Simulation summary

crystal, symmetry, method, result
double perovskite La₂CoTiO₆, -, r2SCAN+U, Ti 3d orbital occupancy per atom 1.9; occupied Ti 3d band center relative to the valence band maximum -3.61 eV; O 2p orbital occupancy per atom 4.9; occupied O 2p band center relative to the valence band maximum -2.71 eV
KHF, C2/m, r2SCAN+rVV10, K 3p orbital occupancy per atom 6.0; occupied K 3p band center relative to the valence band maximum -9.87 eV; H 1s orbital occupancy per atom 1.0; occupied H 1s band center relative to the valence band maximum -4.09 eV; F 2p orbital occupancy per atom 5.8; occupied F 2p band center relative to the valence band maximum -0.31 eV
intermetallic CaZn₂Ga₃, Immm, r2SCAN, Zn 3d orbital occupancy per atom 9.9; occupied Zn 3d band center relative to the Fermi level -7.76 eV; Ga 4s orbital occupancy per atom 1.4; occupied Ga 4s band center relative to the Fermi level -6.16 eV; Ga 4p orbital occupancy per atom 2.6; occupied Ga 4p band center relative to the Fermi level -3.23 eV
PrZr₂F₁₁ (praseodymium zirconium fluoride), Ibam, r2SCAN, Pr 5d orbital occupancy per atom 0.9; occupied Pr 5d band center relative to the valence band maximum -2.28 eV; Zr 4d orbital occupancy per atom 1.4; occupied Zr 4d band center relative to the valence band maximum -2.82 eV; F 2p orbital occupancy per atom 5.5; occupied F 2p band center relative to the valence band maximum -1.49 eV
Ce₅N₄F, C2/m, r2SCAN, Ce 5d orbital occupancy per atom 1.7; occupied Ce 5d band center relative to the Fermi level -2.68 eV; Ce 4f orbital occupancy per atom 1.1; occupied Ce 4f band center relative to the Fermi level -0.80 eV; N 2p orbital occupancy per atom 3.9; occupied N 2p band center relative to the Fermi level -3.21 eV
intermetallic BaPt₂Zn₄, P4₂/mnm, r2SCAN, Ba 5p orbital occupancy per atom 6.0; occupied Ba 5p band center relative to the Fermi level -13.39 eV; Pt 5d orbital occupancy per atom 9.4; occupied Pt 5d band center relative to the Fermi level -3.20 eV; Zn 3d orbital occupancy per atom 10; occupied Zn 3d band center relative to the Fermi level -7.45 eV
intermetallic SrCu₂, I4₁/amd, r2SCAN, Cu 3d orbital occupancy per atom 9.9; occupied Cu 3d band center relative to the Fermi level -2.96 eV
Ta4Cr2Ge3C3, C2/c, r2SCAN, Ge 4p orbital occupancy per atom 2.8; occupied Ge 4p band center relative to the Fermi level -3.75 eV; C 2p orbital occupancy per atom 3.3; occupied C 2p band center relative to the Fermi level -4.94 eV
Zn3FeCr8Se16, R3m, r2SCAN, Zn 3d orbital occupancy per atom 10; occupied Zn 3d band center relative to the valence band maximum -7.44 eV; Fe 3d orbital occupancy per atom 6.4; occupied Fe 3d band center relative to the valence band maximum -3.22 eV; Cr 3d orbital occupancy per atom 4.7; occupied Cr 3d band center relative to the valence band maximum -2.60 eV
BaLa₂Te₄ (barium lanthanum telluride), Pnma, r2SCAN+rVV10, Ba 5p orbital occupancy per atom 6.0; occupied Ba 5p band center relative to the valence band maximum -13.18 eV; La 5d orbital occupancy per atom 1.9; La 4f orbital occupancy per atom 0.2; occupied La 4f band center relative to the valence band maximum -1.14 eV; Te 5s orbital occupancy per atom 1.7
Ba2NiTe3O12, R-3m, r2SCAN+U, Te 5p orbital occupancy per atom 1.2; occupied Te 5p band center relative to the valence band maximum -6.24 eV; O 2p orbital occupancy per atom 5.1; occupied O 2p band center relative to the valence band maximum -3.04 eV
C₂₇H₂₀Br₂O₃, P1, r2SCAN+rVV10, Br 4p orbital occupancy per atom 5.0; occupied Br 4p band center relative to the valence band maximum -2.09 eV
C₁₇H₁₄FIO₂S, P1̄, r2SCAN+rVV10, C 2p orbital occupancy per atom 2.8; occupied C 2p band center relative to the valence band maximum -5.09 eV; H 1s orbital occupancy per atom 0.7; occupied H 1s band center relative to the valence band maximum -5.65 eV; O 2p orbital occupancy per atom 4.4; occupied O 2p band center relative to the valence band maximum -4.25 eV
Na₂ZrSi₄O₁₁·2H₂O, P2₁/c, r2SCAN, O 2p orbital occupancy per atom 5.1; occupied O 2p band center relative to the valence band maximum -2.51 eV
Bi₃ScO₆ (bismuth scandium oxide), P2₁/c, r2SCAN, Bi 6s orbital occupancy per atom 1.8; occupied Bi 6s band center relative to the valence band maximum -8.34 eV; Bi 6p orbital occupancy per atom 1.3; occupied Bi 6p band center relative to the valence band maximum -3.87 eV; Sc 3d orbital occupancy per atom 1.2; occupied Sc 3d band center relative to the valence band maximum -3.04 eV
RbYb(SO4)2, P2/c, r2SCAN, Rb 4p orbital occupancy per atom 6.0; occupied Rb 4p band center relative to the valence band maximum -7.92 eV; Yb 5d orbital occupancy per atom 1.2; occupied Yb 5d band center relative to the valence band maximum -4.33 eV; Yb 4f orbital occupancy per atom 13.1; occupied Yb 4f band center relative to the valence band maximum -1.35 eV
CoPa₂ZrS₅ (cobalt protactinium zirconium sulfide), Cmc2₁, r2SCAN, S 3p orbital occupancy per atom 4.4; occupied S 3p band center relative to the Fermi level -5.04 eV
La5Sb2AsN, P4/mmm, r2SCAN+rVV10, Sb 5p orbital occupancy per atom 3.7; occupied Sb 5p band center relative to the Fermi level -2.62 eV; As 4s orbital occupancy per atom 1.5; occupied As 4s band center relative to the Fermi level -10.28 eV; As 4p orbital occupancy per atom 3.8; occupied As 4p band center relative to the Fermi level -2.30 eV
BaCaFe4O7, Cc, r2SCAN+U, Ba 5p orbital occupancy per atom 5.9; occupied Ba 5p band center relative to the valence band maximum -12.59 eV; Fe 3d orbital occupancy per atom 6.0; occupied Fe 3d band center relative to the valence band maximum -4.85 eV; O 2p orbital occupancy per atom 5.2; occupied O 2p band center relative to the valence band maximum -3.80 eV
Hg₃(BO₃)₂, R3̄c, r2SCAN+rVV10, Hg 5d orbital occupancy per atom 9.8; occupied Hg 5d band center relative to the valence band maximum -4.83 eV; B 2p orbital occupancy per atom 1.0; occupied B 2p band center relative to the valence band maximum -4.12 eV; O 2p orbital occupancy per atom 5.0; occupied O 2p band center relative to the valence band maximum -2.75 eV
PtF₃ (platinum fluoride), R3̄, r2SCAN, Pt 5d orbital occupancy per atom 7.8; occupied Pt 5d band center relative to the valence band maximum -2.84 eV; F 2p orbital occupancy per atom 5.5; occupied F 2p band center relative to the valence band maximum -4.97 eV
C₁₈H₁₉NO, P1̄, r2SCAN+rVV10, C 2p orbital occupancy per atom 2.9; occupied C 2p band center relative to the valence band maximum -4.59 eV; H 1s orbital occupancy per atom 0.7; occupied H 1s band center relative to the valence band maximum -5.19 eV; O 2p orbital occupancy per atom 4.5; occupied O 2p band center relative to the valence band maximum -4.58 eV
LaPdCuGe₂ (lanthanum palladium copper germanide), P4/nmm, r2SCAN, La 5d orbital occupancy per atom 2.2; occupied La 5d band center relative to the Fermi level -2.55 eV; La 4f orbital occupancy per atom 0.2; occupied La 4f band center relative to the Fermi level -1.80 eV; Pd 4d orbital occupancy per atom 9.2; occupied Pd 4d band center relative to the Fermi level -3.84 eV
Ge₂SiSe₄, P2₁/c, r2SCAN+rVV10, Ge 4s orbital occupancy per atom 1.9; occupied Ge 4s band center relative to the valence band maximum -6.60 eV; Ge 4p orbital occupancy per atom 1.9; Si 3p orbital occupancy per atom 2.3; Se 4p orbital occupancy per atom 4.4; occupied Se 4p band center relative to the valence band maximum -2.83 eV
Rb₂Hg₂TeO₆, C2/m, r2SCAN, Te 5p orbital occupancy per atom 1.3; occupied Te 5p band center relative to the valence band maximum -5.26 eV; O 2p orbital occupancy per atom 5.1; occupied O 2p band center relative to the valence band maximum -2.64 eV
YCuS₂ (yttrium copper sulfide), P2₁/c, r2SCAN, Y 4d orbital occupancy per atom 1.8; Cu 3d orbital occupancy per atom 9.7; occupied Cu 3d band center relative to the valence band maximum -2.12 eV; S 3p orbital occupancy per atom 4.8; occupied S 3p band center relative to the valence band maximum -3.38 eV
intermetallic Ba₂Pd₂In, C2/c, r2SCAN, Ba 5p orbital occupancy per atom 6.0; occupied Ba 5p band center relative to the Fermi level -13.96 eV; Pd 4d orbital occupancy per atom 9.5; occupied Pd 4d band center relative to the Fermi level -2.76 eV; In 5s orbital occupancy per atom 1.5; occupied In 5s band center relative to the Fermi level -5.41 eV
ordered W₀.₂₅Mo₀.₇₅Fe₂, R3m, r2SCAN, W 5d orbital occupancy per atom 5.0; occupied W 5d band center relative to the Fermi level -2.59 eV; Mo 4d orbital occupancy per atom 5.4; occupied Mo 4d band center relative to the Fermi level -2.41 eV; Fe 3d orbital occupancy per atom 6.7; occupied Fe 3d band center relative to the Fermi level -2.79 eV
Pt9AuAl2, P4/mmm, r2SCAN, Pt 5d orbital occupancy per atom 9.0; occupied Pt 5d band center relative to the Fermi level -3.45 eV; Au 5d orbital occupancy per atom 9.6; occupied Au 5d band center relative to the Fermi level -4.37 eV; Al 3p orbital occupancy per atom 2.1; occupied Al 3p band center relative to the Fermi level -5.09 eV
Cs3As2Cl9, P-3m1, r2SCAN+rVV10, Cs 5p orbital occupancy per atom 6.0; occupied Cs 5p band center relative to the valence band maximum -6.98 eV; As 4s orbital occupancy per atom 1.9; occupied As 4s band center relative to the valence band maximum -9.57 eV; As 4p orbital occupancy per atom 2.2; Cl 3p orbital occupancy per atom 5.5
intermetallic NiRuPt₂, Pmmm, r2SCAN, Ni 3d orbital occupancy per atom 8.8; occupied Ni 3d band center relative to the Fermi level -1.87 eV; Ru 4d orbital occupancy per atom 7.2; occupied Ru 4d band center relative to the Fermi level -3.11 eV; Pt 5d orbital occupancy per atom 8.9; occupied Pt 5d band center relative to the Fermi level -4.09 eV
intermetallic LaCeMg₂Hg₄, R3̄m, r2SCAN, Ce 4f orbital occupancy per atom 1.2; occupied Ce 4f band center relative to the Fermi level -0.59 eV; Hg 5d orbital occupancy per atom 9.9; occupied Hg 5d band center relative to the Fermi level -7.77 eV